[r²SCAN] Cu6ZnGa2 (C2/m): shear modulus G = 39.2 GPa, Young's modulus = 108 GPa, ν = 0.37, calculated density = 8.76 g/cc, incompressibility K = 142 GPa, universal elastic anisotropy index = 7.1
[r2SCAN+rVV10 shifted to the HSE06 gap] Ba4HfAs4 (P42/nmc): computed onset energy in excess of the band gap Eg = 0.21 eV, lowest photon energy with direct absorption coefficient α_dir ≥ 10 μm⁻¹ = 2.01 eV, direct-transition absorption coefficient α(589 nm) = 16 per μm, maximum theoretical PV efficiency for a 0.5-micrometer-thick absorber (direct absorption only) = 27.7 %
[r²SCAN] Ba2Au3Ga6 (P-62m): width of the photon-energy range with hyperbolic dispersion = 0.00 eV, average interband contribution to Im(ε) in the 800–2500 nm range = 47
[r2SCAN+U shifted to the HSE06 gap] Ba3CrSn2O9 (C2/m): computed onset energy in excess of the band gap Eg = 0.52 eV, lowest photon energy with direct absorption coefficient α_dir ≥ 10 μm⁻¹ = 3.63 eV, direct-transition absorption coefficient α(589 nm) = 0.00 per μm, maximum theoretical PV efficiency for a 0.5-micrometer-thick absorber (direct absorption only) = 8.5 %
[r2SCAN+rVV10] Ni3MnTe8 (C2/m): DOS at the Fermi level (SOC included) = 0.49 per eV per atom
[r2SCAN shifted to the HSE06 gap] Mg2IrH7 (R-3m): n(0) = 1.91, electronic dielectric constant = 3.63, n at 589 nm = 1.94, static electronic birefringence = 0.114, Δn(589 nm) = 0.124, Abbe coefficient = 33
[r²SCAN] MgRhAs (P4/nmm): unscreened plasma energy of the conduction electrons = 3.50 eV, lowest principal unscreened plasma frequency = 3.26 eV, lowest volume plasmon energy Ep = 2.20 eV, spectral width of the transmission window above the plasmon = 0.00 eV, solar-weighted absorptance of an optically thick sample = 50 %, visible transmittance T_vis at a film thickness of 10 nm = 46 %
[r2SCAN+U] Ba2Tb2Co4O11 (P2): Co–O nearest-neighbor distance = 1.83 angstrom, Tb–O nearest-neighbor distance = 2.44 angstrom, Ba–O nearest-neighbor distance = 2.72 angstrom
[HSE06] C11H8O3 (P-1): computed Eg^dir = 3.80 eV, bandgap calculated with spin–orbit coupling (SOC) = 3.75 eV
[r²SCAN] Nb4AlC2Sb (P-6m2): cell volume per atom = 15 Å3/atom
[r²SCAN] ordered CuGa1.5Al0.5 (P-4m2): reflectance (λ = 450 nm) = 71 %, reflectance (λ = 550 nm) = 62 %, reflectance (λ = 633 nm) = 47 %, reflectance (λ = 650 nm) = 50 %
[r²SCAN] Rh3Pt3B2 (Cmcm): ΔHf = -0.2 eV/atom
[r2SCAN+U] Li2MnSiO4 (Pc): shear modulus G = 42.2 GPa, Young's modulus = 109 GPa, ν = 0.29, calculated density = 3.14 g/cc, incompressibility K = 88.1 GPa, universal elastic anisotropy index = 0.06
[r²SCAN] Sr2PtZn3Al4 (P-4m2): DOS at the Fermi level (SOC included) = 0.43 per eV per atom
[r²SCAN] Sc4MgHf2 (R-3m): plasma energy = 2.17 eV, Fermi-surface rms average of vF = 2.42 ×10⁵ m/s, ρλ = 27.0 ×10⁻¹⁶ Ω m², lowest plasma frequency ωp = 0.46 eV, maximum plasma energy ħω_p = 2.63 eV, ρλ product along the best axis = 18.3 ×10⁻¹⁶ Ω m²
[r²SCAN] Zr6PdGe2 (P-62m): width of the photon-energy range with hyperbolic dispersion = 0.00 eV, average interband contribution to Im(ε) in the 800–2500 nm range = 37